Computed values

| crystal | symmetry | method | remark | net magnetic moment μ [μB/atom] |
|---|---|---|---|---|
| NbPtAu | P4mm | r2SCAN meta-GGA | - | 0.00 |
| SnThLi2 | #225 | DFT (PBE) | - | 0.00 |
| ZnAs2O4 | P21/c | r2SCAN+D4 | - | 0.00 |
| NiNa2O2 | #36 | r2SCAN meta-GGA | - | 0.00 |
| BeZrN2 | P3m1 | r2SCAN meta-GGA | - | 0.00 |
| Pt2YRa | #59 | r2SCAN meta-GGA | - | 0.00 |
| MgCs3Cl5 | #140 | r2SCAN meta-GGA | - | 0.00 |
| InHgPt2 | #123 | DFT (PBE) | - | 0.00 |
| Tc2H | #164 | r2SCAN+rVV10 | - | 0.00 |
| InAsO4·H2O | #2 | r2SCAN meta-GGA | - | 0.00 |
| BaPdTl | C2/m | r2SCAN meta-GGA | - | 0.00 |
| MgPt2Si | P63/mmc | r2SCAN meta-GGA | - | 0.00 |
| TiHCl | #166 | r2SCAN+rVV10 | the magnetic order is undecided | 0.04 |
| TiMg4Pb3O12 | #146 | r2SCAN+rVV10 | - | 0.00 |
| TiNa2TeO6 | #146 | r2SCAN meta-GGA | - | 0.00 |
| BaPd3 | R-3m | r2SCAN meta-GGA | the magnetic order is undecided | 0.07 |